Calculated properties

* Al6Ge5 (space group R-3c), Ag substituting for Al, 1 in 24: PBEsol (remark: doubtful) substitution energy E_sub 0.88 eV
* magnesium cadmium mercury telluride MgCd3Hg2Te6 (space group P1), gallium atom occupying a mercury lattice site (site 1 of 2), 1 of 4 replaced: PBEsol substitution energy E_sub 0.29 eV
* MoSi2-type Au2Al (space group I4/mmm), Co substituting for Al, 1 in 9: HSE06 substitution energy E_sub 0.62 eV
* Ag3 F12 Sb1 (space group P-1), chlorine atom occupying a fluorine lattice site (site 2 of 6), 1 of 24 replaced: PBEsol substitution energy E_sub 0.97 eV